Computed values

formula; symmetry; case; method; remark; result; experiment
iridium oxide (IrO₂); P4₂/mnm; -; rSCAN; doubtful: it includes the strain energy of another functional's geometry; heat of formation -0.97 eV atom⁻¹; formation enthalpy -240.2 kJ/mol
ordered Mo₀.₂₅W₀.₇₅Se₂; -; 2D sheet, in-plane strain: +3%, biaxial; HSE06@PBE; -; calculated minimum vertical band gap 1.614 eV; -
ordered Sn₀.₅Si₀.₅C; P6̄m2; -; rev-vdW-DF2; -; lowest zone-center optical phonon frequency (negative if imaginary) -187.0 cm^-1; -
TiV₂NbO₈ (titanium vanadium niobium oxide); Cmmm; -0.5% axial strain in the [100] direction; CHGNet 0.3.0 (machine-learned potential); -; volume 11.0 Å^3/atom; -
InGaAl₂P₄ (indium gallium aluminum phosphide); Pmm2; -; HSE06@PBE; -; calculated electronic band gap 2.26 eV; -
GaAlAsSb; R3m; under biaxial strain of +2.4% in the (0001) plane, other dimensions fixed; DFT-PBEsol; without LO-TO splitting; maximum zone-center phonon frequency (no LO-TO splitting) 337 cm^-1; -
Al₄P₂AsSb; Pmm2; +1.5% axial strain in the [001] direction; GFN1-xTB (tight binding); -; "E_strain 0.888 meV per atom; uniaxial stress σ (positive in tension) 0.872 GPa"; -
Zr₂MoSnTe₈ (zirconium molybdenum tin telluride); P2/m; -; DFT-PBE; -; volume 31.3 Å^3/atom; -